Computed values

Crystal & Method & Remark & Result \\
\hline
RbTbSe$_{2}$(10$\bar{1}$4) (R$\bar{3}$m) on top of Cu$_{2}$O(110) (Pn$\bar{3}$m) & r2SCAN+rVV10 with HSE06 band edges & 4f levels left out & valence band offset (RbTbSe$_{2}$ relative to Cu$_{2}$O) -0.351 eV; conduction band offset (RbTbSe$_{2}$ relative to Cu$_{2}$O) 0.235 eV \\
BaZrO$_{3}$(110) (Pm$\bar{3}$m) on top of Cu$_{3}$TaTe$_{4}$(110) (P$\bar{4}$3m), lattice match 2 & r2SCAN+rVV10 with HSE06 band edges & - & valence band offset (BaZrO$_{3}$ relative to Cu$_{3}$TaTe$_{4}$) -2.54 eV; conduction band offset (BaZrO$_{3}$ relative to Cu$_{3}$TaTe$_{4}$) 0.503 eV \\
F-43m BP(110) on P4mm BaTiO3(110) & r2SCAN+rVV10 with HSE06 band edges & - & valence band offset (BP relative to BaTiO$_{3}$) 2.69 eV; conduction band offset (BP relative to BaTiO$_{3}$) 1.35 eV \\
Pnna GeAsSe(001) on Immm CsO(010) & r2SCAN+rVV10 with HSE06 band edges & - & valence band offset (GeAsSe relative to CsO) -1.13 eV; conduction band offset (GeAsSe relative to CsO) -2.08 eV \\
F-43m TiPtGe(100) on I-4 ZnGa2Te4(001), fit 2 & r2SCAN+rVV10 with HSE06 band edges & - & valence band offset (TiPtGe relative to ZnGa$_{2}$Te$_{4}$) 0.571 eV; conduction band offset (TiPtGe relative to ZnGa$_{2}$Te$_{4}$) 0.537 eV \\
YNiSb(100) (F$\bar{4}$3m) on top of HfSe$_{2}$(0001) (P$\bar{3}$m1) & r2SCAN+rVV10 with HSE06 band edges & - & valence band offset (YNiSb relative to HfSe$_{2}$) 0.685 eV; conduction band offset (YNiSb relative to HfSe$_{2}$) 0.0868 eV \\
La$_{3}$TaO$_{7}$(001) (Cmcm) on top of SrTiO$_{3}$(110) (Pm$\bar{3}$m) & r2SCAN+rVV10 with HSE06 band edges & - & valence band offset (La$_{3}$TaO$_{7}$ relative to SrTiO$_{3}$) -0.287 eV; conduction band offset (La$_{3}$TaO$_{7}$ relative to SrTiO$_{3}$) 1.31 eV \\
HfGeO$_{4}$(001) (I4$_{1}$/a) on top of OsSi(100) (P2$_{1}$3) & r2SCAN+rVV10 with HSE06 band edges & - & valence band offset (HfGeO$_{4}$ relative to OsSi) -4.50 eV; conduction band offset (HfGeO$_{4}$ relative to OsSi) 0.951 eV \\
NbRuSb(100) (F$\bar{4}$3m) on top of SrS(100) (Fm$\bar{3}$m) & r2SCAN+rVV10 with HSE06 band edges & - & valence band offset (NbRuSb relative to SrS) 2.48 eV; conduction band offset (NbRuSb relative to SrS) 0.0612 eV \\
ThSe$_{2}$(100) (Pnma) on top of MoTe$_{2}$(0001) (P6$_{3}$/mmc) & r2SCAN+rVV10 with HSE06 band edges & - & valence band offset (ThSe$_{2}$ relative to MoTe$_{2}$) -0.815 eV; conduction band offset (ThSe$_{2}$ relative to MoTe$_{2}$) -0.973 eV \\
P4/nmm SrHCl(001) on P4/nmm LaSF(001), fit 2 & r2SCAN+rVV10 with HSE06 band edges & - & valence band offset (SrHCl relative to LaSF) -0.148 eV; conduction band offset (SrHCl relative to LaSF) 2.54 eV \\
BaTe$_{2}$(101) (I4/mcm) on top of Cu$_{2}$CdSiS$_{4}$(110) (Pmn2$_{1}$) & r2SCAN+rVV10 with HSE06 band edges & - & valence band offset (BaTe$_{2}$ relative to Cu$_{2}$CdSiS$_{4}$) 0.656 eV; conduction band offset (BaTe$_{2}$ relative to Cu$_{2}$CdSiS$_{4}$) -0.621 eV \\
ZrO$_{2}$(210) (Pca2$_{1}$) on top of ZnO(11$\bar{2}$0) (P6$_{3}$mc) & r2SCAN+rVV10 with HSE06 band edges & - & valence band offset (ZrO$_{2}$ relative to ZnO) -0.181 eV; conduction band offset (ZrO$_{2}$ relative to ZnO) 2.80 eV \\
CaO(100) (Fm$\bar{3}$m) on top of BaF$_{2}$(110) (Fm$\bar{3}$m) & r2SCAN+rVV10 with HSE06 band edges & - & valence band offset (CaO relative to BaF$_{2}$) 3.72 eV; conduction band offset (CaO relative to BaF$_{2}$) 0.199 eV \\
MnTiO$_{3}$(0001) (R$\bar{3}$) on top of MgTiO$_{3}$(0001) (R$\bar{3}$) & r2SCAN+rVV10 with HSE06 band edges & - & valence band offset (MnTiO$_{3}$ relative to MgTiO$_{3}$) 1.78 eV; conduction band offset (MnTiO$_{3}$ relative to MgTiO$_{3}$) -0.129 eV \\
Al$_{5}$C$_{3}$N(0001) (P6$_{3}$/mmc) on top of WSe$_{2}$(0001) (P6$_{3}$/mmc), lattice match 2 & r2SCAN+rVV10 with HSE06 band edges & - & valence band offset (Al$_{5}$C$_{3}$N relative to WSe$_{2}$) 0.294 eV; conduction band offset (Al$_{5}$C$_{3}$N relative to WSe$_{2}$) 1.18 eV \\
Na$_{3}$As(10$\bar{1}$1) (P6$_{3}$/mmc) on top of HfO$_{2}$(100) (Pca2$_{1}$) & r2SCAN+rVV10 with HSE06 band edges & - & valence band offset (Na$_{3}$As relative to HfO$_{2}$) 4.29 eV; conduction band offset (Na$_{3}$As relative to HfO$_{2}$) -1.03 eV \\
Pnma SrH2(100) on R-3c Al2O3(11-23) & r2SCAN+rVV10 with HSE06 band edges & - & valence band offset (SrH$_{2}$ relative to Al$_{2}$O$_{3}$) 1.85 eV; conduction band offset (SrH$_{2}$ relative to Al$_{2}$O$_{3}$) -2.13 eV \\
P63/m Si3N4(10-10) on F-43m ZnSe(110) & r2SCAN+rVV10 with HSE06 band edges & - & valence band offset (Si$_{3}$N$_{4}$ relative to ZnSe) -1.67 eV; conduction band offset (Si$_{3}$N$_{4}$ relative to ZnSe) 1.78 eV \\
Fm-3m Cs2SnCl6(110) on I-42d CuInSe2(110) & r2SCAN+rVV10 with HSE06 band edges & - & valence band offset (Cs$_{2}$SnCl$_{6}$ relative to CuInSe$_{2}$) -3.04 eV; conduction band offset (Cs$_{2}$SnCl$_{6}$ relative to CuInSe$_{2}$) 0.134 eV \\
MoS$_{2}$(0001) (P6$_{3}$/mmc) on top of MgF$_{2}$(100) (P4$_{2}$/mnm), lattice match 2 & r2SCAN+rVV10 with HSE06 band edges & - & valence band offset (MoS$_{2}$ relative to MgF$_{2}$) 5.94 eV; conduction band offset (MoS$_{2}$ relative to MgF$_{2}$) -2.25 eV \\
SrIn$_{2}$P$_{2}$(0001) (P6$_{3}$/mmc) on top of BaMg$_{2}$As$_{2}$(0001) (P$\bar{3}$m1) & r2SCAN+rVV10 with HSE06 band edges & - & valence band offset (SrIn$_{2}$P$_{2}$ relative to BaMg$_{2}$As$_{2}$) 0.934 eV; conduction band offset (SrIn$_{2}$P$_{2}$ relative to BaMg$_{2}$As$_{2}$) 0.363 eV \\
BaTiO$_{3}$(010) (Amm2) on top of Si(110) (Fd$\bar{3}$m), lattice match 3 & r2SCAN+rVV10 with HSE06 band edges & - & valence band offset (BaTiO$_{3}$ relative to Si) -3.03 eV; conduction band offset (BaTiO$_{3}$ relative to Si) -0.631 eV \\
TlF(001) (Pbcm) on top of CuGaSe$_{2}$(101) (I$\bar{4}$2d) & r2SCAN+rVV10 with HSE06 band edges & - & valence band offset (TlF relative to CuGaSe$_{2}$) -1.69 eV; conduction band offset (TlF relative to CuGaSe$_{2}$) 0.441 eV \\